Relaxed structures from a DFT study of these cases:
- a 2-atom Zn cluster on bare RuAl(110)
- a single Zn adatom on bare RuAl(110)
- a 3-atom Zn cluster on bare RuAl(110)
- a 4-atom Zn cluster on bare RuAl(110)
- a 5-atom Zn cluster on bare RuAl(110)
- a 6-atom Zn cluster on bare RuAl(110)

They can include metastable forms and reference structures, such as a clean host or a free molecule. Learned potentials proposed many of the starting structures, and made any amorphous part.

A slab (Al32Ru32Zn5), relaxed in RPBE with the first 32 atoms held:
69
Lattice="11.9071 0 0 -5.9535 8.4196 0 0 0 24.8" pbc="T T F"
Al 1.488 0 2
Al 4.465 0 2
Al 7.442 0 2
Al 10.419 0 2
Ru 0 2.105 2
Ru 2.977 2.105 2
Ru 5.954 2.105 2
Ru 8.93 2.105 2
Al -1.488 4.21 2
Al 1.488 4.21 2
Al 4.465 4.21 2
Al 7.442 4.21 2
Ru -2.977 6.315 2
Ru 0 6.315 2
Ru 2.977 6.315 2
Ru 5.954 6.315 2
Ru 0 0 4.105
Ru 2.977 0 4.105
Ru 5.954 0 4.105
Ru 8.93 0 4.105
Al -1.488 2.105 4.105
Al 1.488 2.105 4.105
Al 4.465 2.105 4.105
Al 7.442 2.105 4.105
Ru -2.977 4.21 4.105
Ru 0 4.21 4.105
Ru 2.977 4.21 4.105
Ru 5.954 4.21 4.105
Al -4.465 6.315 4.105
Al -1.488 6.315 4.105
Al 1.488 6.315 4.105
Al 4.465 6.315 4.105
Ru 0.007 2.105 6.236
Ru 2.949 2.105 6.205
Ru 5.947 2.105 6.24
Ru 8.964 2.105 6.229
Al 1.477 4.22 6.221
Ru 0 6.337 6.249
Ru 5.954 6.293 6.249
Al -4.476 8.41 6.221
Al 4.468 0.009 6.256
Al 7.429 0.007 6.287
Al -1.462 4.224 6.257
Al 4.468 4.202 6.256
Al 7.429 4.203 6.287
Ru -2.977 6.317 6.262
Ru 2.977 6.312 6.263
Al 4.491 8.406 6.257
Al 4.311 2.105 8.299
Al 7.517 2.105 8.27
Al -1.438 2.105 8.367
Al 1.49 2.105 8.409
Ru -2.945 4.232 8.415
Ru 0.062 4.222 8.442
Ru 2.923 4.252 8.356
Al 7.393 6.248 8.41
Al -1.45 6.347 8.411
Al 4.504 6.283 8.411
Al 1.439 6.381 8.41
Ru -5.891 8.407 8.442
Ru -3.031 8.378 8.356
Ru 3.009 8.397 8.415
Ru 5.885 0.092 8.544
Ru 5.885 4.118 8.544
Zn 5.787 2.105 10.409
Zn 7.538 0.109 10.497
Zn 7.538 4.101 10.497
Zn -1.491 4.213 10.46
Zn 4.463 8.415 10.46

A slab (Al32Ru32Zn5, net moment 0.2 μB), relaxed in r2SCAN+rVV10 with the first 32 atoms held:
69
Lattice="11.9071 0 0 -5.9535 8.4196 0 0 0 24.8" pbc="T T F"
Al 1.488 0 2
Al 4.465 0 2
Al 7.442 0 2
Al 10.419 0 2
Ru 0 2.105 2
Ru 2.977 2.105 2
Ru 5.954 2.105 2
Ru 8.93 2.105 2
Al -1.488 4.21 2
Al 1.488 4.21 2
Al 4.465 4.21 2
Al 7.442 4.21 2
Ru -2.977 6.315 2
Ru 0 6.315 2
Ru 2.977 6.315 2
Ru 5.954 6.315 2
Ru 0 0 4.105
Ru 2.977 0 4.105
Ru 5.954 0 4.105
Ru 8.93 0 4.105
Al -1.488 2.105 4.105
Al 1.488 2.105 4.105
Al 4.465 2.105 4.105
Al 7.442 2.105 4.105
Ru -2.977 4.21 4.105
Ru 0 4.21 4.105
Ru 2.977 4.21 4.105
Ru 5.954 4.21 4.105
Al -4.465 6.315 4.105
Al -1.488 6.315 4.105
Al 1.488 6.315 4.105
Al 4.465 6.315 4.105
Ru -2.943 6.315 6.145
Ru -0.034 6.315 6.146
Al 1.497 0.007 6.193
Al 4.465 0.019 6.171
Al 7.433 0.007 6.193
Ru -0.004 2.095 6.227
Ru 2.981 2.115 6.227
Ru 5.95 2.116 6.227
Ru 8.934 2.095 6.227
Al -1.488 4.191 6.171
Al 1.48 4.203 6.192
Al 7.451 4.203 6.193
Ru 2.956 6.315 6.17
Ru 5.974 6.315 6.17
Al 4.465 4.219 6.256
Al 4.465 8.411 6.256
Al -4.316 6.315 8.148
Al 1.339 6.315 8.149
Al 4.465 6.315 8.13
Ru 3.034 0.037 8.294
Ru 5.896 0.037 8.294
Al 10.419 1.994 8.339
Al 1.489 2.105 8.344
Al 7.441 2.104 8.344
Al 4.465 2.216 8.338
Ru -2.92 4.173 8.294
Ru -0.057 4.173 8.293
Al -1.488 6.314 8.252
Ru 2.876 4.28 8.406
Ru 6.055 4.28 8.406
Ru -5.853 8.35 8.406
Ru 2.876 8.35 8.406
Zn 2.662 6.314 10.221
Zn 6.268 6.315 10.221
Zn 4.465 4.303 10.32
Zn 4.465 8.327 10.32
Zn 4.466 6.315 11.915

A slab (Al32Ru32Zn5), relaxed in RPBE with the first 32 atoms held:
69
Lattice="11.9071 0 0 -5.9535 8.4196 0 0 0 24.8" pbc="T T F"
Al 1.488 0 2
Al 4.465 0 2
Al 7.442 0 2
Al 10.419 0 2
Ru 0 2.105 2
Ru 2.977 2.105 2
Ru 5.954 2.105 2
Ru 8.93 2.105 2
Al -1.488 4.21 2
Al 1.488 4.21 2
Al 4.465 4.21 2
Al 7.442 4.21 2
Ru -2.977 6.315 2
Ru 0 6.315 2
Ru 2.977 6.315 2
Ru 5.954 6.315 2
Ru 0 0 4.105
Ru 2.977 0 4.105
Ru 5.954 0 4.105
Ru 8.93 0 4.105
Al -1.488 2.105 4.105
Al 1.488 2.105 4.105
Al 4.465 2.105 4.105
Al 7.442 2.105 4.105
Ru -2.977 4.21 4.105
Ru 0 4.21 4.105
Ru 2.977 4.21 4.105
Ru 5.954 4.21 4.105
Al -4.465 6.315 4.105
Al -1.488 6.315 4.105
Al 1.488 6.315 4.105
Al 4.465 6.315 4.105
Al 4.465 0.019 6.234
Al -1.488 4.191 6.234
Ru -2.946 6.315 6.188
Ru -0.03 6.315 6.188
Ru 2.962 6.315 6.22
Ru 5.968 6.315 6.22
Al 1.494 0.005 6.252
Al 7.437 0.005 6.252
Ru -0.001 2.092 6.267
Ru 2.978 2.118 6.267
Ru 5.952 2.119 6.267
Ru 8.932 2.092 6.267
Al 1.483 4.205 6.251
Al 4.465 4.218 6.318
Al 7.447 4.205 6.252
Al 4.465 8.412 6.318
Al -4.33 6.315 8.243
Al 1.354 6.315 8.243
Al 4.465 6.315 8.244
Ru 3.019 0.033 8.38
Ru 5.912 0.033 8.38
Al 10.419 2.017 8.432
Al 4.465 2.192 8.431
Ru -2.935 4.178 8.38
Ru -0.042 4.178 8.38
Al -1.488 6.315 8.357
Al 1.488 2.105 8.451
Al 7.442 2.105 8.451
Ru 2.888 4.269 8.525
Ru 6.043 4.269 8.525
Ru -5.865 8.36 8.525
Ru 2.888 8.36 8.525
Zn 2.617 6.314 10.421
Zn 6.313 6.314 10.421
Zn 4.465 4.228 10.515
Zn 4.465 8.401 10.515
Zn 4.465 6.314 12.232

A slab (Al32Ru32Zn6), relaxed in PBEsol with the first 32 atoms held:
70
Lattice="11.9071 0 0 -5.9535 8.4196 0 0 0 24.8" pbc="T T F"
Al 1.488 0 2
Al 4.465 0 2
Al 7.442 0 2
Al 10.419 0 2
Ru 0 2.105 2
Ru 2.977 2.105 2
Ru 5.954 2.105 2
Ru 8.93 2.105 2
Al -1.488 4.21 2
Al 1.488 4.21 2
Al 4.465 4.21 2
Al 7.442 4.21 2
Ru -2.977 6.315 2
Ru 0 6.315 2
Ru 2.977 6.315 2
Ru 5.954 6.315 2
Ru 0 0 4.105
Ru 2.977 0 4.105
Ru 5.954 0 4.105
Ru 8.93 0 4.105
Al -1.488 2.105 4.105
Al 1.488 2.105 4.105
Al 4.465 2.105 4.105
Al 7.442 2.105 4.105
Ru -2.977 4.21 4.105
Ru 0 4.21 4.105
Ru 2.977 4.21 4.105
Ru 5.954 4.21 4.105
Al -4.465 6.315 4.105
Al -1.488 6.315 4.105
Al 1.488 6.315 4.105
Al 4.465 6.315 4.105
Ru -2.977 6.315 6.129
Ru 2.977 6.315 6.141
Al 1.475 0.006 6.194
Al 4.478 0.005 6.196
Al 7.407 0.009 6.213
Al 10.454 0.009 6.214
Ru 0 2.105 6.211
Ru 2.978 2.099 6.221
Ru 5.954 2.105 6.209
Ru 8.929 2.113 6.224
Al -1.473 4.206 6.192
Al 1.452 4.202 6.215
Al 4.501 4.202 6.213
Al 7.427 4.207 6.195
Ru -0.01 6.316 6.177
Ru 5.964 6.315 6.177
Ru 2.97 0.056 8.245
Ru 8.937 4.15 8.243
Al -4.349 6.306 8.184
Al -1.604 6.32 8.183
Al 1.548 6.314 8.153
Al 4.405 6.315 8.153
Ru 8.928 0.048 8.26
Al -1.421 2.083 8.338
Al 1.425 2.125 8.335
Al 4.526 2.118 8.339
Al 7.377 2.091 8.342
Ru 2.98 4.164 8.26
Ru -0.071 4.284 8.421
Ru 6.015 4.278 8.417
Ru -5.883 8.344 8.421
Ru -0.061 8.351 8.417
Zn -0.105 6.321 10.184
Zn 6.059 6.308 10.184
Zn 1.611 4.372 10.28
Zn 4.346 4.358 10.285
Zn 1.608 8.27 10.285
Zn 4.341 8.255 10.28

A slab (Al32Ru32Zn6), relaxed in PBEsol with the first 32 atoms held:
70
Lattice="11.9071 0 0 -5.9535 8.4196 0 0 0 24.8" pbc="T T F"
Al 1.488 0 2
Al 4.465 0 2
Al 7.442 0 2
Al 10.419 0 2
Ru 0 2.105 2
Ru 2.977 2.105 2
Ru 5.954 2.105 2
Ru 8.93 2.105 2
Al -1.488 4.21 2
Al 1.488 4.21 2
Al 4.465 4.21 2
Al 7.442 4.21 2
Ru -2.977 6.315 2
Ru 0 6.315 2
Ru 2.977 6.315 2
Ru 5.954 6.315 2
Ru 0 0 4.105
Ru 2.977 0 4.105
Ru 5.954 0 4.105
Ru 8.93 0 4.105
Al -1.488 2.105 4.105
Al 1.488 2.105 4.105
Al 4.465 2.105 4.105
Al 7.442 2.105 4.105
Ru -2.977 4.21 4.105
Ru 0 4.21 4.105
Ru 2.977 4.21 4.105
Ru 5.954 4.21 4.105
Al -4.465 6.315 4.105
Al -1.488 6.315 4.105
Al 1.488 6.315 4.105
Al 4.465 6.315 4.105
Al 4.48 0.015 6.18
Al 7.45 0.016 6.21
Ru 0.003 2.086 6.197
Ru 2.966 2.108 6.207
Ru 5.955 2.121 6.2
Ru 8.937 2.109 6.21
Al -1.454 4.201 6.192
Al 1.477 4.203 6.162
Al 4.468 4.212 6.199
Al 7.418 4.213 6.22
Ru -2.947 6.314 6.164
Ru 0.012 6.324 6.185
Ru 2.95 6.312 6.159
Ru 5.943 6.313 6.184
Al -4.489 8.412 6.223
Al 4.469 8.414 6.202
Ru 2.911 4.171 8.241
Al -4.381 6.313 8.157
Al 4.316 6.293 8.218
Ru 3.012 0.029 8.281
Ru 5.932 0.017 8.311
Ru 8.942 0.021 8.318
Al 1.438 2.037 8.327
Al -1.441 2.071 8.326
Al 7.412 2.142 8.295
Al 4.484 2.161 8.311
Ru -2.949 4.18 8.268
Ru 0.067 4.195 8.314
Al -1.456 6.295 8.252
Al 1.487 6.328 8.294
Ru 5.893 4.296 8.409
Ru 5.897 8.319 8.412
Zn -1.506 4.239 10.236
Zn 5.855 6.317 10.201
Zn 7.56 4.373 10.277
Zn -4.315 8.218 10.289
Zn -1.517 8.378 10.282
Zn 1.427 8.415 10.258

A slab (Al32Ru32Zn6), relaxed in PBEsol with the first 32 atoms held:
70
Lattice="11.9071 0 0 -5.9535 8.4196 0 0 0 24.8" pbc="T T F"
Al 1.488 0 2
Al 4.465 0 2
Al 7.442 0 2
Al 10.419 0 2
Ru 0 2.105 2
Ru 2.977 2.105 2
Ru 5.954 2.105 2
Ru 8.93 2.105 2
Al -1.488 4.21 2
Al 1.488 4.21 2
Al 4.465 4.21 2
Al 7.442 4.21 2
Ru -2.977 6.315 2
Ru 0 6.315 2
Ru 2.977 6.315 2
Ru 5.954 6.315 2
Ru 0 0 4.105
Ru 2.977 0 4.105
Ru 5.954 0 4.105
Ru 8.93 0 4.105
Al -1.488 2.105 4.105
Al 1.488 2.105 4.105
Al 4.465 2.105 4.105
Al 7.442 2.105 4.105
Ru -2.977 4.21 4.105
Ru 0 4.21 4.105
Ru 2.977 4.21 4.105
Ru 5.954 4.21 4.105
Al -4.465 6.315 4.105
Al -1.488 6.315 4.105
Al 1.488 6.315 4.105
Al 4.465 6.315 4.105
Al -1.468 4.201 6.146
Al 1.469 4.202 6.145
Al 4.474 0.015 6.156
Al 7.433 0.015 6.157
Ru 0.001 2.083 6.215
Ru 2.976 2.11 6.205
Ru 5.953 2.128 6.216
Ru 8.931 2.11 6.205
Al 4.462 4.22 6.23
Al 7.444 4.22 6.229
Ru -2.94 6.313 6.167
Ru 0 6.325 6.189
Ru 2.94 6.313 6.167
Ru 5.954 6.316 6.212
Al -4.449 8.416 6.211
Al 4.449 8.416 6.21
Ru 5.951 0.035 8.24
Ru 0.002 4.185 8.234
Al -4.321 6.32 8.205
Al 4.321 6.319 8.207
Ru 3.086 0.023 8.288
Ru 8.825 0.023 8.287
Al 1.475 2.039 8.341
Al 10.433 2.043 8.341
Al 4.464 2.169 8.333
Al 7.442 2.166 8.333
Ru -2.846 4.19 8.277
Ru 2.842 4.191 8.278
Al -1.446 6.321 8.338
Al 1.446 6.325 8.337
Ru 5.952 8.336 8.33
Ru 5.954 4.29 8.418
Zn 4.214 4.331 10.268
Zn 7.694 4.327 10.27
Zn 5.957 6.235 10.295
Zn -4.302 8.296 10.296
Zn 4.3 8.307 10.299
Zn 5.94 7.798 12.23

A slab (Al32Ru32Zn6, net moment 1.8 μB), relaxed in r2SCAN+rVV10 with the first 32 atoms held:
70
Lattice="11.9071 0 0 -5.9535 8.4196 0 0 0 24.8" pbc="T T F"
Al 1.488 0 2
Al 4.465 0 2
Al 7.442 0 2
Al 10.419 0 2
Ru 0 2.105 2
Ru 2.977 2.105 2
Ru 5.954 2.105 2
Ru 8.93 2.105 2
Al -1.488 4.21 2
Al 1.488 4.21 2
Al 4.465 4.21 2
Al 7.442 4.21 2
Ru -2.977 6.315 2
Ru 0 6.315 2
Ru 2.977 6.315 2
Ru 5.954 6.315 2
Ru 0 0 4.105
Ru 2.977 0 4.105
Ru 5.954 0 4.105
Ru 8.93 0 4.105
Al -1.488 2.105 4.105
Al 1.488 2.105 4.105
Al 4.465 2.105 4.105
Al 7.442 2.105 4.105
Ru -2.977 4.21 4.105
Ru 0 4.21 4.105
Ru 2.977 4.21 4.105
Ru 5.954 4.21 4.105
Al -4.465 6.315 4.105
Al -1.488 6.315 4.105
Al 1.488 6.315 4.105
Al 4.465 6.315 4.105
Al 4.48 0.015 6.182
Al 7.451 0.016 6.215
Ru 0.004 2.086 6.201
Ru 2.965 2.109 6.213
Ru 5.954 2.122 6.205
Ru 8.936 2.108 6.214
Al -1.454 4.201 6.196
Al 1.478 4.204 6.165
Al 4.466 4.212 6.199
Al 7.419 4.213 6.224
Ru -2.948 6.315 6.172
Ru 0.011 6.323 6.191
Ru 2.951 6.312 6.163
Ru 5.945 6.312 6.189
Al -4.489 8.411 6.225
Al 4.469 8.414 6.199
Al -4.385 6.314 8.153
Al -1.456 6.294 8.248
Al 4.322 6.291 8.204
Ru 3.011 0.027 8.297
Ru 5.93 0.015 8.33
Ru 8.954 0.021 8.338
Al 1.437 2.032 8.314
Al -1.438 2.078 8.311
Al 7.412 2.138 8.287
Al 4.485 2.158 8.299
Ru -2.951 4.182 8.287
Ru 0.075 4.198 8.336
Ru 2.911 4.172 8.263
Al 1.492 6.336 8.281
Ru 5.89 4.294 8.424
Ru 5.891 8.321 8.427
Zn 5.849 6.318 10.204
Zn -1.513 4.228 10.251
Zn 7.553 4.367 10.29
Zn -4.322 8.235 10.3
Zn -1.518 8.386 10.297
Zn 1.422 8.412 10.269

A slab (Al32Ru32Zn6), relaxed in RPBE with the first 32 atoms held:
70
Lattice="11.9071 0 0 -5.9535 8.4196 0 0 0 24.8" pbc="T T F"
Al 1.488 0 2
Al 4.465 0 2
Al 7.442 0 2
Al 10.419 0 2
Ru 0 2.105 2
Ru 2.977 2.105 2
Ru 5.954 2.105 2
Ru 8.93 2.105 2
Al -1.488 4.21 2
Al 1.488 4.21 2
Al 4.465 4.21 2
Al 7.442 4.21 2
Ru -2.977 6.315 2
Ru 0 6.315 2
Ru 2.977 6.315 2
Ru 5.954 6.315 2
Ru 0 0 4.105
Ru 2.977 0 4.105
Ru 5.954 0 4.105
Ru 8.93 0 4.105
Al -1.488 2.105 4.105
Al 1.488 2.105 4.105
Al 4.465 2.105 4.105
Al 7.442 2.105 4.105
Ru -2.977 4.21 4.105
Ru 0 4.21 4.105
Ru 2.977 4.21 4.105
Ru 5.954 4.21 4.105
Al -4.465 6.315 4.105
Al -1.488 6.315 4.105
Al 1.488 6.315 4.105
Al 4.465 6.315 4.105
Al 4.477 0.013 6.248
Ru 0.002 2.085 6.246
Al 1.476 4.202 6.22
Ru -2.952 6.315 6.221
Ru 0.01 6.325 6.238
Ru 2.952 6.313 6.208
Ru 5.947 6.313 6.236
Al 7.449 0.016 6.271
Ru 2.968 2.104 6.256
Ru 5.955 2.119 6.251
Ru 8.937 2.111 6.26
Al -1.46 4.203 6.256
Al 4.468 4.211 6.253
Al 7.426 4.214 6.286
Al -4.481 8.411 6.285
Al 4.467 8.414 6.258
Al -4.396 6.312 8.268
Al 4.329 6.294 8.299
Ru 3.008 0.022 8.418
Ru 5.939 0.013 8.446
Ru 8.946 0.024 8.441
Al 1.441 2.04 8.416
Al -1.44 2.083 8.416
Al 7.414 2.139 8.384
Al 4.481 2.15 8.402
Ru -2.951 4.185 8.408
Ru 0.065 4.201 8.438
Ru 2.919 4.173 8.352
Al -1.458 6.297 8.352
Al 1.493 6.332 8.386
Ru 5.891 4.287 8.538
Ru 5.895 8.33 8.537
Zn 5.782 6.325 10.414
Zn -1.486 4.215 10.451
Zn 7.542 4.328 10.493
Zn -4.334 8.279 10.504
Zn -1.516 8.403 10.496
Zn 1.445 8.412 10.471

A slab (Al32Ru32Zn6, net moment 0.6 μB), relaxed in r2SCAN+rVV10 with the first 32 atoms held:
70
Lattice="11.9071 0 0 -5.9535 8.4196 0 0 0 24.8" pbc="T T F"
Al 1.488 0 2
Al 4.465 0 2
Al 7.442 0 2
Al 10.419 0 2
Ru 0 2.105 2
Ru 2.977 2.105 2
Ru 5.954 2.105 2
Ru 8.93 2.105 2
Al -1.488 4.21 2
Al 1.488 4.21 2
Al 4.465 4.21 2
Al 7.442 4.21 2
Ru -2.977 6.315 2
Ru 0 6.315 2
Ru 2.977 6.315 2
Ru 5.954 6.315 2
Ru 0 0 4.105
Ru 2.977 0 4.105
Ru 5.954 0 4.105
Ru 8.93 0 4.105
Al -1.488 2.105 4.105
Al 1.488 2.105 4.105
Al 4.465 2.105 4.105
Al 7.442 2.105 4.105
Ru -2.977 4.21 4.105
Ru 0 4.21 4.105
Ru 2.977 4.21 4.105
Ru 5.954 4.21 4.105
Al -4.465 6.315 4.105
Al -1.488 6.315 4.105
Al 1.488 6.315 4.105
Al 4.465 6.315 4.105
Al -1.467 4.202 6.146
Al 1.468 4.202 6.145
Al 4.476 0.016 6.157
Al 7.431 0.016 6.158
Ru 0 2.086 6.223
Ru 2.976 2.11 6.211
Ru 5.953 2.128 6.226
Ru 8.932 2.11 6.211
Al 4.461 4.22 6.232
Al 7.446 4.22 6.231
Ru -2.938 6.314 6.174
Ru 0 6.325 6.194
Ru 2.939 6.314 6.174
Ru 5.953 6.313 6.216
Al -4.45 8.415 6.211
Al 4.451 8.415 6.21
Al -4.321 6.319 8.198
Al 4.321 6.318 8.2
Ru 3.09 0.02 8.301
Ru 5.952 0.04 8.265
Ru 8.819 0.021 8.301
Al 1.477 2.031 8.331
Al 10.432 2.034 8.331
Al 4.461 2.176 8.324
Al 7.445 2.174 8.324
Ru -2.837 4.193 8.293
Ru 0.002 4.184 8.258
Ru 2.835 4.193 8.294
Al -1.444 6.323 8.323
Al 1.444 6.327 8.323
Ru 5.953 8.333 8.349
Ru 5.954 4.291 8.44
Zn 4.214 4.313 10.279
Zn 7.694 4.31 10.28
Zn 5.957 6.233 10.288
Zn -4.301 8.298 10.308
Zn 4.3 8.308 10.31
Zn 5.941 7.772 12.229

A slab (Al32Ru32Zn6), relaxed in RPBE with the first 32 atoms held:
70
Lattice="11.9071 0 0 -5.9535 8.4196 0 0 0 24.8" pbc="T T F"
Al 1.488 0 2
Al 4.465 0 2
Al 7.442 0 2
Al 10.419 0 2
Ru 0 2.105 2
Ru 2.977 2.105 2
Ru 5.954 2.105 2
Ru 8.93 2.105 2
Al -1.488 4.21 2
Al 1.488 4.21 2
Al 4.465 4.21 2
Al 7.442 4.21 2
Ru -2.977 6.315 2
Ru 0 6.315 2
Ru 2.977 6.315 2
Ru 5.954 6.315 2
Ru 0 0 4.105
Ru 2.977 0 4.105
Ru 5.954 0 4.105
Ru 8.93 0 4.105
Al -1.488 2.105 4.105
Al 1.488 2.105 4.105
Al 4.465 2.105 4.105
Al 7.442 2.105 4.105
Ru -2.977 4.21 4.105
Ru 0 4.21 4.105
Ru 2.977 4.21 4.105
Ru 5.954 4.21 4.105
Al -4.465 6.315 4.105
Al -1.488 6.315 4.105
Al 1.488 6.315 4.105
Al 4.465 6.315 4.105
Al 4.472 0.014 6.214
Al 7.436 0.014 6.214
Al -1.474 4.202 6.203
Al 1.474 4.202 6.202
Ru -2.944 6.314 6.221
Ru 0 6.323 6.241
Ru 2.945 6.314 6.222
Ru 0 2.083 6.261
Ru 2.976 2.109 6.257
Ru 5.954 2.128 6.265
Ru 8.931 2.109 6.257
Al 4.463 4.219 6.291
Al 7.444 4.219 6.291
Ru 5.953 6.313 6.264
Al -4.457 8.414 6.274
Al 4.457 8.414 6.274
Ru 5.953 0.035 8.35
Ru 0.001 4.189 8.342
Al -4.331 6.316 8.304
Al 4.331 6.315 8.307
Ru 3.072 0.023 8.405
Ru 8.836 0.024 8.405
Al 1.468 2.043 8.432
Al 10.439 2.045 8.431
Al 4.469 2.167 8.424
Al 7.438 2.166 8.424
Ru -2.857 4.191 8.4
Ru 2.856 4.19 8.401
Al -1.447 6.324 8.438
Al 1.448 6.325 8.438
Ru 5.953 8.333 8.485
Ru 5.954 4.292 8.564
Zn 4.164 4.279 10.493
Zn 7.744 4.278 10.494
Zn 5.956 6.257 10.527
Zn -4.253 8.358 10.522
Zn 4.249 8.368 10.524
Zn 5.933 7.892 12.633
